K2V3O6(PO4) (Pna21, #33)
functional: r2SCAN+U
remark: the magnetic order is undecided
max. atomic moment: 0.77 μ_B
magnetization: 0.10 T

Tl2Ti(BO3)2 (R-3), no spin
functional: r2SCAN+rVV10
volume per atom: 14.0 Å³/atom

CeFe2GeC (Cmcm, #63)
functional: DFT-r2SCAN
formation energy: -0.33 eV/atom

ordered Cs1.5K1.5As (P3m1, #156)
functional: DFT-PBE
formation energy: -0.30 eV/atom

MgTa3H5 (Cm, #8), compare: mixture
functional: RPBE against the same mixture
energy above the competing-phase mixture (RPBE): 9 meV atom⁻¹

NdAgCl4 (I41/a, #88)
functional: DFT-r2SCAN
remark: 4f moments left out
magnetization M: 0.00 μB per atom

TiTc2 (I4/mmm, #139)
functional: the RPA on formation and cohesion (on PBEsol's orbitals)
remark: from hcp Ti
RPA formation energy: -0.33 eV/atom

BaPdHg2 (Cmcm, #63)
functional: DFT-r2SCAN
volume per atom: 26.0 Å³/atom

monoclinic Ba2CoSi2O7
functional: PBE+U
max. atomic moment: 2.48 μ_B
magnetization: 0.00 T
energy advantage of parallel spin alignment over the best alternative arrangement: -3 meV per magnetic atom

K4Au3F13 (P4/m)
functional: DFT-r2SCAN
density: 4.91 g/cc
E_coh: 3.20 eV/atom

Ni5H (I4/m)
functional: DFT-r2SCAN
density: 8.94 g/cc
energy relative to competing phases: 40 meV atom⁻¹
E_coh: 4.23 eV/atom
total DOS at the Fermi energy: 1.29 per eV per atom

LiFe2O3 (P-1)
functional: r2SCAN+U
density: 4.99 g/cc
total DOS at the Fermi energy: 0.107 per eV per atom

Cs2FeO(PO4) (Pmn21, #31)
functional: r2SCAN+U
density: 3.86 g/cc
energy relative to competing phases: 2 meV atom⁻¹

monoclinic BiMnO3 (C2/c, #15)
functional: DFT-HSE06
max. atomic moment: 4.12 μ_B
magnetization: 0.76 T
energy advantage of parallel spin alignment over the best alternative arrangement: 19 meV per magnetic atom
lab value: saturation moment per atom = 0.72 μB (monoclinic perovskite); BiMnO3 (monoclinic perovskite, C2): ordered moment = 3.2 μB (for Mn, 20 K, neutron powder diffraction)

CrZrF6 (I4/mmm, #139)
functional: DFT-HSE06
theoretical Eg: 3.68 eV

CsKNiP2 (Cmcm, #63)
functional: DFT-r2SCAN
volume per atom: 26.5 Å³/atom

Co2PoI5 (P1, #1)
functional: r2SCAN+rVV10
formation energy: -0.13 eV/atom

Ag2TeCl6 (P-31m, #162)
functional: DFT-r2SCAN
r2SCAN electronic dielectric constant: 5.99

CsCaBr2Cl (I4/mmm, #139)
functional: DFT-HSE06
theoretical Eg: 5.98 eV

VReO6 (P1, #1)
functional: r2SCAN+rVV10
rigidity modulus: 47.2 GPa
E: 108 GPa

SrCuF4 (Cmc21, #36)
functional: DFT-HSE06
theoretical smallest valence-to-conduction band separation at the same k-point: 4.70 eV

CoF3 (C2/c)
functional: PBE+U
theoretical Eg: 2.02 eV

Co2CrAsO6 (R3)
functional: r2SCAN+U
formation energy: -1.61 eV/atom

SrYFeO4 (P4/nmm, #129)
functional: r2SCAN+U
volume per atom: 12.9 Å³/atom

SiHIF2 (P21, #4)
functional: PET-MAD, harmonic (on a structure that the potential relaxed and DFT didn't)
wavenumber of the lowest-lying q = 0 optical phonon computed with an ML potential (negative for an unstable mode): 26 cm^-1
highest Γ-point phonon frequency without LO-TO splitting (machine-learning potential): 2323 cm^-1
minimum phonon frequency over cell-doubling q-points with a machine-learned interatomic potential (negative values denote imaginary frequencies): -18 cm^-1
MLIP minimum phonon frequency ω_min (negative if imaginary, otherwise 0): -18 cm^-1
maximum phonon frequency (machine-learning potential): 2324 cm^-1

Cs3LuCl6 (Fm-3m, #225)
functional: DFT-r2SCAN
formation energy: -2.42 eV/atom

Lu3BiO6 (Ibca, #73)
functional: DFT-r2SCAN
density: 9.38 g/cc
energy relative to competing phases: 49 meV atom⁻¹
E_coh: 6.40 eV/atom

Nd3Zn3Ge4 (I-43d, #220)
functional: r2SCAN+rVV10
rigidity modulus: 32 GPa
E: 84 GPa

MgSc2S4 thiospinel
functional: DFT-PBE
magnetization M: 0.00 μB per atom

LiAgMnTe2 (Fdd2, #43)
functional: r2SCANh
max. atomic moment: 4.44 μ_B
magnetization: 0.00 T
energy advantage of parallel spin alignment over the best alternative arrangement: -54 meV per magnetic atom

CoFe2O4 (Imma, #74), transition: Curie
functional: r2SCAN linear response, mean field
linear-response mean-field estimate of the Curie point: 1099 K

ordered Sr0.25Ca0.75S (Pm-3m, #221)
functional: an optimally tuned hybrid with spin-orbit coupling
theoretical Eg: 4.23 eV